DFT results

compound	system	theory	remark	binding energy Eb of the tantalum 4f7/2 level with respect to the Fermi energy after calibration to one experimental line [eV]
uncovered, distorted (100) face of TaN in its cubic phase	surface Ta atom (bonded to 5 N, and to O of the adsorbate; 0.3 Å below the adsorbate-free surface's top heavy atom; one of 2 alike) beside intact adsorbed MoO2Cl2, coverage 0.65 per nm²	RPBE ΔSCF on r2SCAN+rVV10 geometries	its lab check passed, but had no case like this; the thin slab distorts; the surface is metastable, as it has a lower form; the slab is probably too thin, so it may be 0.4 eV off; its calibration, in a metal, may not carry over	24.08